Within DFT (r2SCAN), PtErF7 (#14) is found to have a nearest neighbours (Pt–F) of 1.93 Å and a nearest neighbours (Er–F) of 2.13 Å.
Cs3Na2LaCl9 (P-3m1) was studied in r2SCAN+rVV10, where its nearest neighbours (Na–Cl) equals 2.67 Å, its nearest neighbours (La–Cl) equals 2.75 Å and its nearest neighbours (Cs–Cl) equals 3.77 Å.
Co4CdO8 (#12) was studied in r2SCAN+U, where its nearest neighbours (Co–O) equals 1.86 Å and its nearest neighbours (Cd–O) equals 2.32 Å.
Within r2SCAN+rVV10, In6SnI8 (R-3) is found to have a nearest neighbours (Sn–I) of 3.15 Å and a nearest neighbours (In–I) of 3.31 Å.